Calculated properties

| formula | system | functional | remark | result |
|---|---|---|---|---|
| low-density amorphous InGaZnO4 (4.75 g/cm³) | In atom (bonded to 5 O at 2.05 to 2.27 Å), sample 3, generated by quenching, no defect introduced | LAK on r2SCAN geometries | such values missed their lab check, which had only other elements; a learned potential made the glass | ¹¹⁵In C_Q -173 MHz |
| amorphous phase of In-Ga-Zn-O with 4:1:1 cation stoichiometry | In atom (bonded to 5 O; to 6 O without the defect; 2.33 Å from the defect) at an O vacancy (charge +2; the missing O was bonded to 3 In and 1 Ga; nearest metals In at 2.2 Å, In at 2.3 Å, In at 2.4 Å, Ga at 2.4 Å and In at 3.1 Å) | HSE06 on r2SCAN geometries | such values missed their lab check, which had only other elements; a learned potential made the glass; the sign means little, as η is near 1 | ¹¹⁵In C_Q 127 MHz |
| amorphous phase of In-Ga-Zn-O with 10:1:1 cation stoichiometry | In atom (bonded to 5 O; 3.89 Å from the defect) at an O vacancy (charge +2; the missing O was bonded to 4 In; nearest metals In at 2.2 Å, In at 2.5 Å, In at 2.6 Å, In at 2.6 Å and In at 3.7 Å) | r²SCAN | such values missed their lab check, which had only other elements; a learned potential made the glass | ¹¹⁵In C_Q -83 MHz; EFG tensor asymmetry 0.82 |
| amorphous phase of In-Ga-Zn-O with 3:1:1 cation stoichiometry | In atom (bonded to 6 O; 3.86 Å from the defect) at an O vacancy holding one H (charge +1; as H on metal; the missing O was bonded to 3 In and 1 Ga; nearest metals Ga at 2.0 Å, In at 2.3 Å, In at 2.4 Å, In at 2.5 Å and In at 2.9 Å) | LAK on r2SCAN geometries | such values missed their lab check, which had only other elements; a learned potential made the glass | ¹¹⁵In C_Q 227 MHz |
| amorphous In-Ga-Zn oxide (In:Ga:Zn = 3:1:2) | In atom (bonded to 5 O; to 6 O without the defect; 2.60 Å from the defect) at an O vacancy (charge +2; the missing O was bonded to 1 In, 1 Ga and 2 Zn; nearest metals Zn at 2.0 Å, Zn at 2.3 Å, In at 2.6 Å, Ga at 2.6 Å and In at 3.3 Å) | r²SCAN | such values missed their lab check, which had only other elements; a learned potential made the glass | ¹¹⁵In C_Q 332 MHz; EFG tensor asymmetry 0.73 |
| amorphous phase of In-Ga-Zn-O with 4:2:3 cation stoichiometry | In atom (bonded to 4 O; 3.39 Å from the defect) at an O vacancy (charge +2; the missing O was bonded to 2 In, 1 Ga and 1 Zn; nearest metals In at 2.0 Å, Zn at 2.3 Å, Ga at 2.3 Å, In at 2.7 Å and In at 3.4 Å) | r²SCAN | such values missed their lab check, which had only other elements; a learned potential made the glass; the structure isn't a minimum in HSE06 | ¹¹⁵In C_Q -171 MHz; EFG tensor asymmetry 0.31 |
| glassy In2O3 | In atom (bonded to 5 O at 2.04 to 2.22 Å) (the higher in coupling of 2 such), sample 1, generated by quenching, no defect introduced | LAK on r2SCAN geometries | such values missed their lab check, which had only other elements; a learned potential made the glass | ¹¹⁵In C_Q 176 MHz |
| amorphous InGaO_x (In/Ga = 3/1) | In atom (bonded to 5 O and 1 H; to 6 O without the defect; 2.01 Å from the defect) at an O vacancy holding one H (charge +1; as H on metal; the missing O was bonded to 1 In and 2 Ga; nearest metals Ga at 1.7 Å, In at 2.2 Å, Ga at 2.4 Å, Ga at 2.7 Å and Ga at 3.5 Å) | HSE06 on r2SCAN geometries | such values missed their lab check, which had only other elements; a learned potential made the glass | ¹¹⁵In C_Q 143 MHz |
| amorphous phase of In-Ga-Zn-O with 5:1:3 cation stoichiometry | In atom (bonded to 6 O; 3.21 Å from the defect) at interstitial H (charge +1; as a hydroxyl; nearest metals Zn at 2.3 Å, In at 2.6 Å, In at 2.7 Å, In at 2.8 Å and In at 2.9 Å) | HSE06 on r2SCAN geometries | such values missed their lab check, which had only other elements; a learned potential made the glass | ¹¹⁵In C_Q 237 MHz |
| amorphous phase of In-Ga-Zn-O with 2:1:1 cation stoichiometry | In atom (bonded to 5 O; to 6 O without the defect; 3.67 Å from the defect) at interstitial H (charge -1; as H on metal; nearest metals Zn at 1.6 Å, In at 1.8 Å, In at 3.2 Å, In at 3.4 Å and Ga at 3.5 Å) | r²SCAN | such values missed their lab check, which had only other elements; a learned potential made the glass; usually not the lowest form at this charge; includes a lasting rearrangement of the glass | ¹¹⁵In C_Q 355 MHz; EFG tensor asymmetry 0.54 |